| Compound | Case | Method | Remark | log10 of the reaction rate per free site (s⁻¹) from the gas phase at 1 Torr and 100 °C | log10 of the reaction rate per free site (s⁻¹) from the gas phase at 1 Torr and 200 °C | log10 of the reaction rate per free site (s⁻¹) from the gas phase at 1 Torr and 300 °C | log10 of the reaction rate per free site (s⁻¹) from the gas phase at 1 Torr and 400 °C | log_10 k(100 °C) for barrier crossing by the adsorbed reactant (k in s⁻¹) | log_10 k(200 °C) for barrier crossing by the adsorbed reactant (k in s⁻¹) |
|---|---|---|---|---|---|---|---|---|---|
| OH-terminated α-cristobalite SiO₂(101) with 4.9 OH nm⁻² as single silanols | reaction O-H* + SiH2Me2 → O-SiHMe2* + H2 (first ligand exchange), simulation cell of area 1.63 nm² | transition-state theory on HSE06-D3(BJ)//r2SCAN+rVV10 | r2SCAN+rVV10 missed its lab check on barriers | -15.1 | -11.6 | -9.4 | -7.7 | -9.6 | -5.1 |